hydrogen-passivated Si(100)-2×1 surface with one H bonded to each dimer Si atom, reaction Si-H* + GaMe3 → Si-Me* + GaHMe2 (ligand's swap with surface hydrogen), 1.18 nm² surface cell by r2SCAN+rVV10 (remark: not checked against measurements) -> adsorption energy before reaction (negative if bound) -0.46 eV, reaction energy (from the separated reactants to the separated products) -0.08 eV, reaction energy (from the separated reactants to the separated products, at the best site found) -0.14 eV, reaction energy (from the separated reactants to the adsorbed products, before desorption) -0.52 eV, desorption energy of the gaseous product 0.44 eV
amorphous SiO2 with 4.1 F per nm², etch step (*O)2SiF2 + CF2(g) → (*O)SiF2-CF2-*O (CF2 inserting into the Si-O back bond; once the site has reacted with 1 HF), at a site with one Si that starts bonded to F at 1.56, F at 1.57, O at 1.60 and O at 1.60 Å, whose 1.60 Å bond breaks, 1.45 nm² cell by r2SCAN+rVV10 (remark: not checked against measurements; one patch of a glass that a learned potential made; one site of one small amorphous model; the surface is metastable, as it has a lower form) -> adsorption energy before reaction (negative if bound) -0.28 eV, reaction energy (from the separated reactants to the product) -0.89 eV
otherwise H-covered Ge(001)-2×1, reaction SiF4(g) → SiF3* + F* (dissociative adsorption) at the two atoms of one dimer (bare Ge and bare Ge), 2.56 nm² cell by HSE06-D3(BJ)//r2SCAN+rVV10 (remark: not checked against measurements) -> adsorption energy before reaction (negative if bound) -0.31 eV, reaction energy (from the separated reactants to the product) -0.72 eV
a-Al2O3 surface, OH coverage 7.2 nm⁻², reaction O-H* + TiCl4 → O-TiCl3* + HCl (first ligand exchange), surface cell area 1.11 nm² by rev-vdW-DF2//r2SCAN+rVV10 (remark: not checked against measurements; one patch of a glass that a learned potential made) -> adsorption energy before reaction (negative if bound) -1.27 eV